DFT results

Formula	Space group	Case	Theory	Remark	Result
an isolated pair of neutral Ca and Ba atoms	-	lowest electronic state found, relative to the separate atoms	scalar-relativistic MP2	not checked against measurements	interatomic potential energy U(r) at r = 1 Å 193.5 eV; interatomic potential energy U(r) at r = 1.1 Å 132.9 eV; interatomic potential energy U(r) at r = 1.2 Å 92.51 eV; interatomic potential energy U(r) at r = 1.3 Å 66.50 eV; interatomic potential energy U(r) at r = 1.4 Å 48.07 eV; interatomic potential energy U(r) at r = 1.5 Å 35.02 eV
β-Si₃N₄	P6₃/m	interstitial Ag atom, total magnetic moment 1 μB for q = 0 and 0 μB for q = -1	HISS	such barriers missed their lab check, and real ones can be far lower	classical electron trapping barrier from configuration-coordinate potential energy curves, defect charge 0 before capture 0.06 eV; non-radiative electron-capture barrier by Marcus theory, starting from charge state 0 0.01 eV
amorphous HfO2 with 6.7 OH per nm²	-	reaction Hf(NMe2)4 → HfC8H24N4(H)* (in which the surface's O-H bond parts, with what it took from the surface in brackets; Hf(NMe2)4 = tetrakis(dimethylamido)hafnium) at a full inhibitor layer of hexamethyldisilazane (bound by SiMe3(NHSiMe3) + H* → SiC3H9* + SiC3H11N; 2.5 per nm²), less one molecule per cell,, 1.19 nm² cell	HSE06-D3(BJ)//r2SCAN+rVV10	not checked against measurements; one patch of a glass that a learned potential made	transition-state level, with the zero of energy at the separated reactants -0.99 eV; activation energy from the adsorbed state 0.23 eV; ΔETS, inhibited minus uninhibited surface, each at its best site 1.49 eV
InGaZnO₄ quenched into the amorphous state at 270 K ps⁻¹	-	Ga atom (bonded to 4 O; 3.65 Å from the defect) at an O vacancy holding one H (charge -1; as H on metal; the missing O was bonded to 2 In, 1 Ga and 1 Zn; nearest metals In at 1.9 Å, Ga at 1.9 Å, Zn at 2.0 Å, In at 2.7 Å and Ga at 3.6 Å)	DFT (r2SCAN)	such values missed their lab check; a learned potential made the glass; it may ionize in a larger cell; metals trap two of the electrons, and in HSE06 such forms are almost never as stable as charge +1	quadrupole interaction constant C_Q of the ⁷¹Ga nucleus -15.1 MHz; quadrupole asymmetry parameter η 0.21
Al(CH3CH(CH2)CH3)2(EtCp) adsorbed on Al/Co-terminated CoAl(110)	-	-	detailed balance with unit sticking on r2SCAN+rVV10//rev-vdW-DF2	the same calculation in rev-vdW-DF2 missed its lab check on binding energies; the program warned about an electronic state; the slab's lower magnetic state isn't used	log10 k_des (s⁻¹) at 200 °C -17.6; log10 k_des (s⁻¹) at 300 °C -10.9; log10 k_des (s⁻¹) at 400 °C -6.2
non-crystalline In–Ga–Zn oxide with [In]:[Ga]:[Zn] = 3:1:2	-	Zn atom (neighbours O at 1.88, 1.98 and 2.04 Å; nearest metal In at 2.95 Å; 2.06 Å from the defect) at an O vacancy (charge +1; the missing O was bonded to 1 In, 1 Ga and 2 Zn; nearest metals Ga at 2.0 Å, Zn at 2.1 Å, Zn at 2.3 Å, In at 2.6 Å and Ga at 3.3 Å)	DFT (r2SCAN)	a learned potential made the glass; this form is never the stable one in HSE06	s-channel spin population in the atom's projector augmented-wave sphere 0.039 electrons; α minus β p-electron population in the atom's PAW sphere 0.040 electrons; nd↑ − nd↓ in the atom's PAW sphere 0.002 electrons
Si–Si bond rupture in aqueous medium with H₂F₃⁻ as the etching species (silicon represented by the cluster Si(SiH₃)(OH)₂–SiH₃)	-	3 additional explicit water molecules, 1 M etchant, associative mechanism	r2SCAN-D4/SMD//B3LYP-D4	this method missed its lab check	overall free-energy barrier ΔG‡ (25 °C, largest climb from the reactants or any earlier minimum) 44.5 kJ mol⁻¹; log10 of the Eyring rate constant per bond (s⁻¹) at 25 °C and 1 M etchant 5.0
Cl-covered Nb(110) (3.3 Cl atoms per nm² on the terrace)	-	etch step *NbCl + *Cl → NbCl2(g) (the Nb is an adatom, and takes Cl from the terrace), surface area of 1.23 nm² per cell	r2SCAN+rVV10	the saddle may be that of another motion	ZPE(TS) − ZPE(IS) -0.02 eV
amorphous TiO₂ film surface with an areal OH density of 4.1/nm²	-	reaction O-H* + TiCl4 → O-TiCl3* + HCl at a full inhibitor layer of acetic acid (bound by AcOH + OH* → C2H3O2* + H2O; 4.1 per nm²), less one molecule per cell,, 1.46 nm² supercell, gas pressure 10 Pa	transition-state theory on rev-vdW-DF2//r2SCAN+rVV10	not checked against measurements; one patch of a glass that a learned potential made; with estimated vibrations	lg(r_net / s⁻¹) per site, competing pathways excluded, T = 150 °C 3.8; lg(r_net / s⁻¹) per site, competing pathways excluded, T = 250 °C 3.1; lg(r_net / s⁻¹) per site, competing pathways excluded, T = 350 °C 2.5
Mo₂N(001) slab (β phase, Mo/N termination) with CH₃OH adsorbed	-	-	rev-vdW-DF2	this method missed its lab check on binding energies	harmonic Gibbs free energy of adsorption at 10 Pa and 200 °C 0.21 eV; harmonic Gibbs free energy of adsorption at 10 Pa and 300 °C 0.45 eV; harmonic Gibbs free energy of adsorption at 10 Pa and 400 °C 0.68 eV
methylated amorphous SiO2 (a model of SiOCH), with 2.8 Si-CH3 and 1.4 OH per nm²	-	reaction O-H* + Ru(EtCp)(dmpd) → O-Ru(EtCp)* + Hdmpd (Ru(EtCp)(dmpd) = (2,4-dimethylpentadienyl)(ethylcyclopentadienyl)ruthenium), 1.45 nm² cell	rev-vdW-DF2//r2SCAN+rVV10	r2SCAN+rVV10 missed its lab check on barriers; one patch of a glass that a learned potential made; the saddle may be that of another motion; the slab may have a lower form	activation energy from the adsorbed state 1.31 eV; transition-state level, with the zero of energy at the separated reactants 0.48 eV
aqueous [MoOF4(HF)]	-	distorted octahedral, singlet	B3LYP-D4/C-PCM with no outer waters	-	distance from the most positive H to its bonded F atom 0.943 Å; ZPE 60.6 kJ mol⁻¹; coordination number of Mo 6
chlorine-passivated silicon (001) surface with 2×1 periodicity	-	reaction GeH2(g) + Cl* → GeH2Cl* (insertion in a surface bond) at a surface Ge atom next to Ge, A = 2.36 nm² per surface cell	transition-state theory on HSE06-D3(BJ)//r2SCAN+rVV10	not checked against measurements; a barrierless path may exist	log k (base 10, s⁻¹) referenced to the adsorbed state, T = 1000 °C 12.1
Mo(110)-(2×1)-O (θ = 1/2, 3-fold hollow sites)	-	C atom (in C6H16NSi; bonded to 3 H and C; one of 4 alike) of reacted SiH3(NiPr2) (split into C6H16NSi (on O) and H (on Mo)), areal coverage of 0.89 per square nanometer	r2SCAN ΔSCF on r2SCAN+rVV10 geometries	not checked against measurements; other products may be lower	carbon 1s binding energy shift excluding final-state relaxation (measured from C with 3 H and one C as bonded neighbours in SiH₃(NiPr₂) vapour, aligned to the vacuum level by adding the adsorbate-free work function) 0.95 eV
the reaction Al(N(CH3)2)I* → AlI* + N(CH3)2* on Al-terminated θ-CuAl2(001)	-	-	harmonic transition-state theory on rev-vdW-DF2	this method missed its lab check on barriers	log10(kf/s⁻¹) at 200 °C 4.2; log10(kf/s⁻¹) at 300 °C 5.9; log10(kf/s⁻¹) at 400 °C 7.1; log10 kb (s⁻¹ per site, unit coverages) at 300 °C 9.8
defect complex of an oxygen vacancy and an added hydrogen atom near the a-Al₂O₃/a-InGaZn₄O₇ heterointerface	-	0.4 Å deep in a-Al₂O₃, measured from interface 2	HISS	one site in one model; shallow levels aren't counted; the passivant doesn't stay bonded at the defect; a nearby site is lower; a lower state of another sort isn't counted; includes a wider rearrangement of the stack	charge state stable throughout the band gap of amorphous InGaZn₄O₇ 3 e
SiHI₃* → SiHI₂* + I* on the Si-terminated NbSi₂(101̄2) surface	-	-	harmonic transition-state theory on rev-vdW-DF2	this method missed its lab check on barriers; the barrier may be too low, as DFT didn't follow the whole path	log10 kb (s⁻¹ per site, unit coverages) at 300 °C 6.6; log10 of the reactive sticking coefficient at 300 °C 0.0
polar o-phase of Hf₀.₅Zr₀.₅O₂ (Pca2₁)	-	in-plane cell vectors of the polar phase's (001) plane scaled by -3% biaxial strain, own orientation of lowest energy, one special quasi-random Hf₁₆Zr₁₆O₆₄ cell	r2SCAN+rVV10	not checked against measurements	total energy difference with respect to the Pca2_1 ferroelectric film -66.4 meV per formula unit
clean Ru(0001) surface	-	reaction HfCp(OMe)3 → Hf(C5H5)(OMe)2* + OMe* (HfCp(OMe)3 = (cyclopentadienyl)trimethoxohafnium) at a full inhibitor layer of acetic acid (bound by AcOH → C2H3O2* + ½ H2; 7.6 per nm²), less one molecule per cell,, A = 1.57 nm² per cell	optB88-vdW//r2SCAN+rVV10	not checked against measurements; a product has no bond to the surface, and might desorb; the inhibitors move aside, over an unknown barrier	energy change of reaction from isolated reactants to adsorbed products -0.57 eV
few-layer WSe₂ (5 layers, AbA BaB AcA CbC BcB stacking order)	-	stacking order: bottom → top, anions: uppercase	HSE06 on r2SCAN+rVV10 geometries	not checked against measurements	difference in mean electrostatic potential at the atomic sites (layer 2 minus layer 1, counted from the bottom) 7.2 mV; difference in mean electrostatic potential at the atomic sites (layer 3 minus layer 2, counted from the bottom) -44.9 mV; difference in mean electrostatic potential at the atomic sites (layer 4 minus layer 3, counted from the bottom) -45.3 mV; difference in mean electrostatic potential at the atomic sites (layer 5 minus layer 4, counted from the bottom) -8.1 mV
4H-SiC	-	Re atom occupying a Si lattice site, at a cubic (k) Si lattice site, total spin moment 2 μB in the +1 charge state and 1 μB in the 0 charge state	HSE06 + one-dimensional multiphonon theory	other routes probably dominate; depends on where the coupling is taken; such values missed their lab check badly, and real capture can be far faster	direct nonradiative multiphonon electron capture cross section at T = 300 K, initial charge state +1 7.4e-19 cm²; direct nonradiative multiphonon electron capture cross section at T = 150 K, initial charge state +1 7.8e-19 cm²; direct nonradiative multiphonon electron capture cross section at T = 450 K, initial charge state +1 1.1e-18 cm²; electron trapping coefficient at 300 K via direct multiphonon emission, trap charge state +1 prior to capture 1.5e-11 cm³/s; Ea of the electron capture cross section around 300 K, defect initially in charge state +1 0.01 eV
(100) face of palladium with one iodine atom incorporated substitutionally in its first atomic layer	-	off-site relaxation of I	BEEF-vdW on rescaled rev-vdW-DF2 geometries	the same calculation in rev-vdW-DF2 missed its lab check on pure metals	formation energy of substitutional I on the Pd site relative to HI(g) − 1/2 H₂(g) and Pd(s) -1.50 eV; energy of segregation from the corresponding site 3.9 Å deep to this site (negative if favorable) -1.70 eV
SiH₃N(CH₃)₂* → N(CH₃)₂* + SiH₃* on Si-terminated TaSi₂(101̄2)	-	-	optB88-vdW//rev-vdW-DF2	the same calculation in rev-vdW-DF2 missed its lab check; the saddle has no imaginary mode on a rigid slab	forward activation barrier from the adsorbed reactant 0.31 eV; transition-state energy relative to the gas-phase reactant -1.17 eV
initially clean asymmetric-dimer Si(100)-p(2×2) with F added to a coverage of 1.7 × 10¹⁴ atoms/cm²	-	recoil ejection of F from the surface, F recoil perpendicular to and away from the surface, outermost site, 1 F–Si surface bond, cell area 1.18 nm², 0 K	r2SCAN molecular dynamics	this method missed its lab check on differences between elements' cohesive energies	threshold recoil energy Eth 6.68 eV; ratio of the threshold recoil energy Tth to the fixed-atom removal energy E_rem 1.16